| formula | symmetry | theory | result |
|---|---|---|---|
| AcSc(BO3)2 | R-3 | HSE06 | calculated band-gap energy 6.82 eV |
| monoclinic Ti2V4Al3C3 | C2/c, No. 15 | r2SCAN | Ti 3d partial density of states at the Fermi level per eV per Ti atom 0.51; V 3d partial density of states at the Fermi level per eV per V atom 0.84; Al 3p partial density of states at the Fermi level per eV per Al atom 0.12; C 2p partial density of states at the Fermi level per eV per C atom 0.047 |
| monoclinic AgV2S4 | C2/m, No. 12 | r2SCAN | Ag 4d partial density of states at the Fermi level per eV per Ag atom 0.057; V 3d partial density of states at the Fermi level per eV per V atom 1.00; S 3p partial density of states at the Fermi level per eV per S atom 0.13 |
| monoclinic Sc3S4 | C2/m, No. 12 | r2SCAN | absorptive part of the interband relative permittivity at 3 eV 4.1; absorptive part of the interband relative permittivity at 5 eV 6.7 |
| orthorhombic WFe5Pt6 | Cmmm, No. 65 | r2SCAN | W 5d partial density of states at the Fermi level per eV per W atom 0.86; Fe 3d partial density of states at the Fermi level per eV per Fe atom 0.60; Pt 5d partial density of states at the Fermi level per eV per Pt atom 0.25 |
| orthorhombic Ba(OCN)I | Pnma, No. 62 | r2SCAN | linear pressure coefficient of Eg -13.3 meV/GPa; calculated slope of Eg versus the natural logarithm of volume 0.39 eV; calculated change in the smallest direct energy gap per unit volumetric strain 0.37 eV; bulk modulus (K) 29.5 GPa |
| monoclinic C10H10F4N3NbO | Cc, No. 9 | r²SCAN+rVV10 shifted to the HSE06 gap | long-wavelength limit of the optical refractive index n∞ 1.82; electronic dielectric constant 3.30; real part of the complex refractive index at 589 nm 1.88; long-wavelength birefringence 0.188; optical anisotropy Δn (589 nm) 0.237; Abbe number 15 |
| LaAgIn | P-62m | r2SCAN | absorptive part of the interband relative permittivity at 3 eV 11; absorptive part of the interband relative permittivity at 5 eV 5.4 |